| Formula | Space group | System | observed | Method | Remark | Result |
|---|---|---|---|---|---|---|
| MgInSnSb | P4mm | cell parameters taken from MgInSnBi | - | HSE06 | doubtful | density of states within about 0.2 eV of the Fermi level 0.391 states/eV per atom |
| BaVBr6 | R-3 | - | - | LDA | - | density of states within about 0.2 eV of the Fermi level 0.681 states/eV per atom; spin polarisation near the Fermi level 100 %; largest spin moment on one atom 1.181 μB |
| Mo2Co5Rh | Amm2 | biaxially strained by +1% in the (010) plane | - | HSE03 | - | density of states within about 0.2 eV of the Fermi level 0.542 states/eV per atom; spin polarisation near the Fermi level 28.63 %; largest spin moment on one atom 1.729 μB |
| NiAs-type CrS | - | cell parameters taken from NbS | unstrained CrS (C2/c): ordered moment 3.4 μB (for Cr, 77 K) | r2SCAN+rVV10 | - | density of states within about 0.2 eV of the Fermi level 0.502 states/eV per atom; mean Fermi velocity 3.280 10⁵ m/s; spin polarisation near the Fermi level 35.85 %; largest spin moment on one atom 3.716 μB |